Computed values

formula & symmetry & functional & result \\
\hline
orthorhombic LaY$_{3}$Te$_{4}$ & Cmmm & r²SCAN+rVV10 & electric field gradient V$_{zz}$ at La 0.21 ×10²¹ V/m²; EFG asymmetry parameter η at the La site 0.30; magnitude of the La quadrupole coupling constant 1.03 MHz; highest La NQR frequency 0.219 MHz \\
monoclinic Cs$_{2}$MnRhS$_{4}$ & C2/c & r²SCAN+rVV10 & electric field gradient V$_{zz}$ at Cs 5.85 ×10²¹ V/m²; EFG asymmetry parameter η at the Cs site 0.59; magnitude of the Cs quadrupole coupling constant 0.485 MHz; highest Cs NQR frequency 0.100 MHz; electric field gradient V$_{zz}$ at Mn 2.60 ×10²¹ V/m²; EFG asymmetry parameter η at the Mn site 0.32 \\
triclinic ZnCoGe$_{2}$O$_{6}$ & P$\bar{1}$ & r²SCAN+U & electric field gradient V$_{zz}$ at Zn -7.90 ×10²¹ V/m²; EFG asymmetry parameter η at the Zn site 0.20; magnitude of the Zn quadrupole coupling constant 23.3 MHz; highest Zn NQR frequency 6.93 MHz; electric field gradient V$_{zz}$ at Co 9.90 ×10²¹ V/m²; EFG asymmetry parameter η at the Co site 0.49 \\
hexagonal La$_{2}$Zn$_{6}$Ga$_{3}$ & P$\bar{6}$2m & r2SCAN meta-GGA & electric field gradient V$_{zz}$ at La -2.38 ×10²¹ V/m²; EFG asymmetry parameter η at the La site 0.00; magnitude of the La quadrupole coupling constant 11.9 MHz; highest La NQR frequency 2.54 MHz; electric field gradient V$_{zz}$ at Ga -2.15 ×10²¹ V/m²; EFG asymmetry parameter η at the Ga site 0.64 \\
tetragonal Mg$_{9}$GaSn$_{2}$ & P4/mmm & r2SCAN meta-GGA & electric field gradient V$_{zz}$ at Ga -1.19 ×10²¹ V/m²; EFG asymmetry parameter η at the Ga site 0.00; magnitude of the Ga quadrupole coupling constant 4.93 MHz; highest Ga NQR frequency 2.46 MHz \\
MoPd7 & I4/mmm & r2SCAN meta-GGA & electric field gradient V$_{zz}$ at Mo -0.54 ×10²¹ V/m²; EFG asymmetry parameter η at the Mo site 0.17; magnitude of the Mo quadrupole coupling constant 0.286 MHz; highest Mo NQR frequency 0.085 MHz \\
monoclinic ZrCrZn$_{11}$ & C2/m & r2SCAN meta-GGA & electric field gradient V$_{zz}$ at Zr -4.94 ×10²¹ V/m²; EFG asymmetry parameter η at the Zr site 0.47; magnitude of the Zr quadrupole coupling constant 21.0 MHz; highest Zr NQR frequency 6.06 MHz; electric field gradient V$_{zz}$ at Cr -1.11 ×10²¹ V/m²; EFG asymmetry parameter η at the Cr site 0.80 \\
BaAuSb2 & Cmcm & r²SCAN+rVV10 & electric field gradient V$_{zz}$ at Ba 2.08 ×10²¹ V/m²; EFG asymmetry parameter η at the Ba site 0.19; magnitude of the Ba quadrupole coupling constant 11.9 MHz; highest Ba NQR frequency 5.97 MHz \\
Ta$_{3}$AlC$_{2}$ MAX phase & - & r2SCAN meta-GGA & electric field gradient V$_{zz}$ at Al -3.98 ×10²¹ V/m²; EFG asymmetry parameter η at the Al site 0.00; magnitude of the Al quadrupole coupling constant 14.1 MHz; highest Al NQR frequency 4.23 MHz; electric field gradient V$_{zz}$ at C -0.16 ×10²¹ V/m²; EFG asymmetry parameter η at the C site 0.00 \\
tetragonal Ca$_{2}$Pd$_{3}$Ga$_{4}$Ge & P$\bar{4}$m2 & r2SCAN meta-GGA & electric field gradient V$_{zz}$ at Ca 1.58 ×10²¹ V/m²; EFG asymmetry parameter η at the Ca site 0.40; magnitude of the Ca quadrupole coupling constant 1.55 MHz; highest Ca NQR frequency 0.328 MHz; electric field gradient V$_{zz}$ at Ge -7.15 ×10²¹ V/m²; EFG asymmetry parameter η at the Ge site 0.00 \\
monoclinic Na$_{3}$Li$_{2}$ReO$_{6}$ & C2/m & r2SCAN meta-GGA & electric field gradient V$_{zz}$ at Li 0.042 ×10²¹ V/m²; EFG asymmetry parameter η at the Li site 0.33; magnitude of the Li quadrupole coupling constant 0.041 MHz; highest Li NQR frequency 0.021 MHz; electric field gradient V$_{zz}$ at Re -4.64 ×10²¹ V/m²; EFG asymmetry parameter η at the Re site 0.70 \\
tetragonal CaVMnP$_{2}$ & I$\bar{4}$m2 & r2SCAN meta-GGA & electric field gradient V$_{zz}$ at P -1.75 ×10²¹ V/m²; EFG asymmetry parameter η at the P site 0.50 \\
orthorhombic GdY$_{2}$Mg$_{3}$ZnTl$_{2}$ & Amm2 & r2SCAN meta-GGA & electric field gradient V$_{zz}$ at Zn -1.72 ×10²¹ V/m²; EFG asymmetry parameter η at the Zn site 0.14; magnitude of the Zn quadrupole coupling constant 5.07 MHz; highest Zn NQR frequency 1.51 MHz; electric field gradient V$_{zz}$ at Tl -21.7 ×10²¹ V/m²; EFG asymmetry parameter η at the Tl site 0.08 \\
orthorhombic Cu$_{4}$ZnAl$_{3}$ & Pmma & r2SCAN meta-GGA & electric field gradient V$_{zz}$ at Zn -0.43 ×10²¹ V/m²; EFG asymmetry parameter η at the Zn site 0.06; magnitude of the Zn quadrupole coupling constant 1.27 MHz; highest Zn NQR frequency 0.380 MHz \\
double perovskite Ca$_{2}$FeReO$_{6}$ & - & r²SCAN+U & electric field gradient V$_{zz}$ at Ca -2.22 ×10²¹ V/m²; EFG asymmetry parameter η at the Ca site 0.24; magnitude of the Ca quadrupole coupling constant 2.19 MHz; highest Ca NQR frequency 0.467 MHz; electric field gradient V$_{zz}$ at Fe 13.4 ×10²¹ V/m²; EFG asymmetry parameter η at the Fe site 0.27 \\
trigonal Zr$_{4}$CAs$_{2}$N & P$\bar{3}$m1 & r2SCAN meta-GGA & electric field gradient V$_{zz}$ at C 0.21 ×10²¹ V/m²; EFG asymmetry parameter η at the C site 0.00; electric field gradient V$_{zz}$ at As -2.30 ×10²¹ V/m²; EFG asymmetry parameter η at the As site 0.00; magnitude of the As quadrupole coupling constant 17.3 MHz; highest As NQR frequency 8.64 MHz \\
cubic PdSb$_{2}$ & Pa$\bar{3}$ & r2SCAN meta-GGA & electric field gradient V$_{zz}$ at Pd -2.24 ×10²¹ V/m²; EFG asymmetry parameter η at the Pd site 0.00; magnitude of the Pd quadrupole coupling constant 35.7 MHz; highest Pd NQR frequency 10.7 MHz; electric field gradient V$_{zz}$ at Sb 4.93 ×10²¹ V/m²; EFG asymmetry parameter η at the Sb site 0.00 \\
monoclinic MnMo$_{2}$Se$_{4}$S$_{2}$ & Cc & r²SCAN+rVV10 & electric field gradient V$_{zz}$ at Mn 2.21 ×10²¹ V/m²; EFG asymmetry parameter η at the Mn site 0.40; magnitude of the Mn quadrupole coupling constant 17.6 MHz; highest Mn NQR frequency 5.13 MHz \\
rhombohedral LiNbBr$_{6}$ & R$\bar{3}$ & r²SCAN+rVV10 & electric field gradient V$_{zz}$ at Li -0.012 ×10²¹ V/m²; EFG asymmetry parameter η at the Li site 0.00; magnitude of the Li quadrupole coupling constant 0.012 MHz; highest Li NQR frequency 0.006 MHz; electric field gradient V$_{zz}$ at Nb -0.26 ×10²¹ V/m²; EFG asymmetry parameter η at the Nb site 0.00 \\
orthorhombic InSnF$_{3}$ & Cmcm & r²SCAN+rVV10 & electric field gradient V$_{zz}$ at In -6.07 ×10²¹ V/m²; EFG asymmetry parameter η at the In site 0.36; magnitude of the In quadrupole coupling constant 113 MHz; highest In NQR frequency 18.7 MHz; electric field gradient V$_{zz}$ at Sn -25.0 ×10²¹ V/m²; EFG asymmetry parameter η at the Sn site 0.06 \\
Ni3Mn(PO4)4 & Pm & r²SCAN+U & electric field gradient V$_{zz}$ at Mn -2.67 ×10²¹ V/m²; EFG asymmetry parameter η at the Mn site 0.78; magnitude of the Mn quadrupole coupling constant 21.3 MHz; highest Mn NQR frequency 5.84 MHz \\
monoclinic BaRhPtBi$_{2}$ & P2$_{1}$/m & r²SCAN+rVV10 & electric field gradient V$_{zz}$ at Ba -2.43 ×10²¹ V/m²; EFG asymmetry parameter η at the Ba site 0.86; magnitude of the Ba quadrupole coupling constant 13.8 MHz; highest Ba NQR frequency 7.72 MHz; electric field gradient V$_{zz}$ at Rh 4.01 ×10²¹ V/m²; EFG asymmetry parameter η at the Rh site 0.68 \\
orthorhombic Er$_{2}$Co$_{2}$Al & Immm & r2SCAN meta-GGA & electric field gradient V$_{zz}$ at Co 1.52 ×10²¹ V/m²; EFG asymmetry parameter η at the Co site 0.24; magnitude of the Co quadrupole coupling constant 15.5 MHz; highest Co NQR frequency 3.29 MHz; electric field gradient V$_{zz}$ at Al 2.76 ×10²¹ V/m²; EFG asymmetry parameter η at the Al site 0.78 \\
monoclinic NaMnGeF$_{5}$ & C2/c & r²SCAN+U & electric field gradient V$_{zz}$ at Na 1.84 ×10²¹ V/m²; EFG asymmetry parameter η at the Na site 0.35; magnitude of the Na quadrupole coupling constant 4.63 MHz; highest Na NQR frequency 2.36 MHz; electric field gradient V$_{zz}$ at Mn -2.79 ×10²¹ V/m²; EFG asymmetry parameter η at the Mn site 0.35 \\